Calculated properties

nickel monoaluminide (space group Pm-3m), vacancy-assisted rhodium migration, occupying the Ni lattice site, associated with a missing Ni atom | RPBE on r²SCAN geometries (remark: not checked against measurements; activation energies built on it missed their lab check) | migration barrier (in all three dimensions) 2.81 eV | top of the highest hop in which the guest moves (above the lowest guest-vacancy pair) 2.81 eV
diffusion of the Ni self-interstitial along the (110) twin boundary in MnP-type NiSi | RPBE (remark: not checked against measurements) | migration barrier (along [001]) 1.11 eV
diffusion of the W self-interstitial in bulk C11b WSi2 | RPBE (remark: not checked against measurements; a path might leave an antisite behind) | migration barrier 1.55 eV
rocksalt tantalum monocarbide (space group Fm-3m), diffusion of interstitial boron, path: the lowest for long-range travel | r²SCAN (remark: not checked against measurements) | migration barrier 1.28 eV
osmium (space group P6_3/mmc), Vac_Os migration, self-diffusion | PBEsol on r²SCAN geometries (remark: not checked against measurements) | migration barrier (within the (001) plane) 3.26 eV | upper bound on the migration barrier (in all three dimensions) 3.43 eV
zircon-type hafnium orthosilicate, diffusion of interstitial fluorine, path: the lowest for long-range travel along one line, charge +1 | PBEsol (remark: not checked against measurements) | migration barrier 1.46 eV
diffusion of the W self-interstitial along the coincidence interface of tetragonal WSi2(110) with N-terminated TiN(111), domain-matched at 4:9 surface unit cells, 0.2° twist, TiN carrying strains of 1.2% and 0.4% | r²SCAN (remark: this method missed its lab check; an idealized interface) | migration barrier (along [-111]) 2.51 eV | migration barrier (in the plane, perpendicular to [-111]) 2.51 eV
diamond (carbon), diffusion of interstitial boron, path: the lowest for long-range travel, charge +1 | HSE06 | migration barrier 0.49 eV